{"formula": "fluorinated m-HfO2(-111) at a coverage of 18.3 F atoms nm⁻²", "case": "surface Hf atom (bonded to 3 O and 4 F, and to O of the adsorbate; 2.1 Å below the adsorbate-free surface's top heavy atom) beside intact adsorbed iPrOH, adsorbed at an areal density of 0.76/nm²", "xc": "r2SCAN ΔSCF on r2SCAN+rVV10 geometries", "remark": "its lab check passed, but had no case like this; the surface is metastable, as it has a lower form; a bond of the surface opens; less sure for a transition metal in a compound", "ΔBE(Hf 4f7/2) vs. the substrate peak [eV]": 0.97, "initial-state contribution to the Hf 4f7/2 core-level shift relative to the substrate peak [eV]": 0.74, "final-state contribution to the Hf 4f7/2 core-level shift relative to the substrate peak [eV]": 0.23}